First-principles data

- Pr5Si2O17Se3F in P-1, H_i center: r2SCAN with HSE06 band edges zero-phonon line (ZPL) for hole capture at q = 0 3.55 eV, reorganization energy for hole capture by the q = 0 defect 2.18 eV, average phonon energy for hole capture in charge state 0 42 meV, lower bound on the electron–phonon coupling strength (Huang–Rhys S) for hole capture at defect charge 0 51.9, ΔEb (classical, nonradiative hole capture, q = 0) 0.22 eV, Eem (radiative h⁺ capture, initial charge 0) 1.37 eV
- HfxCr1−xO2 (x = 0.75) in P21/c, random alloy: DFT (r2SCAN) atomic volume 10.9 Å³ per atom
- Ir3CaSi7 in R-3c, dilute Mn solute: DFT (r2SCAN) (remark: it replaces Ca) dissolution energy at saturation 0.80 eV, volume difference relative to the pure host -6.1 Å³ per solute atom, solute magnetic moment 4.2 Bohr magnetons
- KSc2F7 in Cmmm, F vacancy, site 8q at 0.19 0.14 0.5: DD-RSH-CAM (remark: further charges may be stable) (+/0) defect level above the top of the valence band 10.57 eV, donor ionization energy (+/0) 2.35 eV, acceptor ionization energy (0/-) 11.40 eV, (0/-) defect level below the bottom of the conduction band 1.53 eV
- BaCaMgSbAs in Cmc21, (100) surface, ending in BaCaMgSbAs over BaCaMgSbAs, from the bulk band edges: r2SCAN+rVV10 IP 3.83 eV
- monoclinic HfO2, V_O–H_i complex: hybrid DFT (HSE06) (remark: shallow levels aren't counted) maximum stable defect charge q 3 e, min. stable charge state -2 e
- YAlGeO5 in Pbam, neutral Ge vacancy, Ge-rich: DFT (r2SCAN) net magnetic moment change Δμ 0.0 Bohr magnetons
- Cs3B6H12Se4Br in P63mc, (10-10) surface, ending in half a plane of H2Br2 over 2 H, from the bulk band edges: DFT (r2SCAN) IP 6.36 eV
- SrMg3SiN4 in I41/a, Mg on Sr's site, in the growth that favours it most: r2SCAN with HSE06 band edges formation energy (EF = Eg/2) 1.27 eV
- Al3InAs4 in P-43m, Al_i center: r2SCAN with HSE06 band edges (remark: further charges may be stable) E_ZPL (electron capture, initial charge +2) 1.09 eV, structural relaxation energy after a defect of charge +2 captures an electron 0.37 eV, luminescence peak if a centre of charge +2 captures an electron radiatively 0.72 eV, emission FWHM at 300 K for electron capture in charge state +2 0.33 eV
- CaAl4O7 in C2/c: DFT (r2SCAN) minimum Al–O interatomic distance 1.73 Å, minimum Ca–O interatomic distance 2.31 Å
- Gd2S3-type Y2O3 in Pnma, N on O's site, site 4c at 0.13 0.25 0.78, in the growth that favours it most: r2SCAN with HSE06 band edges formation energy (EF = Eg/2) 1.78 eV